First-principles data

* L12 Pt₃Zn (Pm3̄m, no. 221), ε_[001] = +1%, uniaxial: DFT (PBEsol) density of states within about 0.2 eV of the Fermi level 0.900 states/eV per atom, energy relative to the unstrained cell 0.561 meV/atom, uniaxial stress, positive in tension 1.392 GPa